Crystal & Symmetry & System & Functional & Remark & Result & expt. \\
\hline
rhombohedral CuRu$_{2}$ & No. 155 & on the lattice of Ru2Pt & PBEsol & - & electronic density of states near the Fermi level (within about 0.2 eV) 1.422 states/eV per atom; polarization-averaged intraband plasma energy 2.841 eV; unscreened plasma energy in the basal plane 2.924 eV; ħω_p,c 2.666 eV; product of resistivity and electron mean free path, averaged over directions 10.41 10⁻¹⁶ Ω m²; in-plane ρλ product 10.68 10⁻¹⁶ Ω m² & - \\
tetragonal AuCuBa$_{2}$O$_{4}$ & No. 123 & - & HISS & - & electronic density of states near the Fermi level (within about 0.2 eV) 0.319 states/eV per atom; maximum local spin moment 0.643 Bohr magnetons & - \\
indium(III) antimonide-IV & No. 63 & -1.2% uniaxial strain along [100] & HSE06 & - & computed band gap E$_{g}$ 0.00 eV & unstrained InSb (sphalerite, F-43m): band gap = 0.17 eV (300 K, direct) \\
rhombohedral potassium hexafluoroiridate(V) (KIrF$_{6}$) & No. 166 & - & HSE06 & doubtful & average electron effective mass 6.31 m_0 & - \\
YLiRb$_{2}$Br$_{6}$ elpasolite & No. 225 & - & r2SCAN & - & computed band gap E$_{g}$ 4.59 eV & - \\
tetragonal LiKS & No. 129 & - & HSE06@PBE & - & computed band gap E$_{g}$ 4.26 eV & - \\
orthorhombic B$_{2}$NP & No. 31 & at 9 GPa & PBEsol & without LO-TO splitting & top zone-centre optical mode 1037 cm^-1 & - \\
thortveitite-type cobalt pyroarsenate & - & at 10 GPa & r2SCAN & - & computed band gap E$_{g}$ 1.40 eV & - \\
monoclinic Ga$_{4}$CdZnO$_{8}$ & No. 12 & +3.6% shear strain between [001] and [010] & r2SCAN & - & computed direct band gap 1.569 eV & - \\
Pb5Si2C & P3m1 & - & mBEEF & - & volume per atom 27.7 A^3/atom & - \\
tetragonal SnAgNaMgS$_{4}$ & No. 82 & - & DD-r2SCANH & - & computed band gap E$_{g}$ 3.31 eV & - \\
tetragonal AlIn$_{2}$Zr & No. 139 & - & PET-OMat-S (machine-learned potential) & - & enthalpy of formation -0.27 eV/atom & - \\
spinel ZnGa2O4 & Fd-3m & - & r2SCAN & - & computed direct band gap 3.361 eV & - \\
rhombohedral Pb$_{3}$SnS$_{3}$Se & No. 160 & - & r2SCAN & - & average electron effective mass 0.15 m_0 & - \\
hexagonal Sn$_{2}$Cu$_{2}$Ni & No. 187 & +2.4% shear strain between [1-100] and [0001] & MACE-MPA-0 (machine-learned potential) & without LO-TO splitting & top zone-centre optical mode 221 cm^-1 & - \\
CoAuAg2 & R3m & - & EAM (force field) & - & B$_{0}$ 131 GPa & - \\
hexagonal CuAg & No. 194 & - & TM & - & volume per atom 16.0 A^3/atom & - \\
PbPtS3Te & P3m1 & - & rVV10 & - & B$_{0}$ 41 GPa & - \\
trigonal Ga$_{2}$In$_{2}$As$_{3}$Sb & No. 156 & -1.6% uniaxial strain along [1-100] & r2SCAN & without LO-TO splitting & top zone-centre optical mode 251 cm^-1 & - \\
cubic NiMn$_{2}$Cr & No. 225 & - & LDA & doubtful & B$_{0}$ 192 GPa & - \\
rhombohedral IrLiS$_{2}$ & No. 166 & - & PBEsol & doubtful & total (electronic + ionic) dielectric constant 35.5 & - \\
trigonal GaIn$_{2}$N$_{3}$ & No. 164 & -1.5% uniaxial strain along [0001] & r2SCAN & - & average transverse strain 0.312 % & - \\
tetragonal Mn$_{2}$La$_{2}$O$_{3}$Te$_{2}$ & No. 139 & on the lattice of La2Mn2O3Se2 & TASK & - & computed band gap E$_{g}$ 1.60 eV & - \\
rhombohedral CoV$_{3}$Hf$_{2}$ & No. 166 & -1% uniaxial strain along [11-20] & r2SCAN & - & frequency of the lowest Γ-point optical mode (negative values denote imaginary frequencies) 103.3 cm^-1 & - \\
tetragonal CuAgCoTi & No. 99 & at 6 GPa & r2SCAN & - & electronic density of states near the Fermi level (within about 0.2 eV) 0.849 states/eV per atom; average Fermi velocity 2.384 10⁵ m/s; polarization-averaged intraband plasma energy 3.788 eV; unscreened plasma energy in the basal plane 4.005 eV; ħω_p,c 3.314 eV; product of resistivity and electron mean free path, averaged over directions 10.80 10⁻¹⁶ Ω m² & - \\
orthorhombic ZnCo$_{2}$ZrHf & No. 44 & +0.75% uniaxial strain along [010] & HSE06 & - & volume per atom 15.4 A^3/atom & - \\
cubic CuRhZrMg & No. 216 & - & LDA & - & electronic density of states near the Fermi level (within about 0.2 eV) 0.716 states/eV per atom; average Fermi velocity 4.590 10⁵ m/s; arithmetic mean of the Voigt and Reuss shear moduli 43.63 GPa; Young's modulus E in the Hill approximation 118.9 GPa; elastic stiffness coefficient c$_{11}$ 179.6 GPa; elastic stiffness coefficient c$_{12}$ 127.0 GPa & - \\
rhombohedral In$_{2}$SnS$_{2}$Te$_{2}$ & No. 160 & - & r2SCAN+rVV10 & - & volume per atom 26.9 A^3/atom & - \\
tetragonal ZrPS & No. 129 & - & r2SCAN & - & phonon-limited in-plane resistivity ρ$_{ab}$ at 300 K 27.58 μΩ-cm; phonon-limited electrical resistivity ρ$_{c}$ at 300 K 215.8 μΩ-cm; dimensionless electron–phonon coupling λ$_{el}$-ph 0.671; electronic mean free path at T = 300 K 4.036 nm & - \\
trigonal SnLaRbBr$_{6}$ & No. 149 & - & HSE03 & - & computed direct band gap 4.085 eV & - \\
orthorhombic Pd$_{2}$Nb$_{5}$Hf & No. 71 & - & r2SCAN+SOC & - & electronic density of states near the Fermi level (within about 0.2 eV) 1.008 states/eV per atom & - \\
rhombohedral SrBaS$_{2}$O$_{8}$ & No. 148 & on the lattice of BaSrSe2O8 & r2SCAN+D3(BJ) & - & frequency of the lowest Γ-point optical mode (negative values denote imaginary frequencies) 57.70 cm^-1; relative permittivity ε$_{r}$ (electronic contribution, averaged over directions) 2.510; isotropically averaged refractive index n(λ → ∞) 1.584; optical birefringence (extraordinary minus ordinary) -0.026 & - \\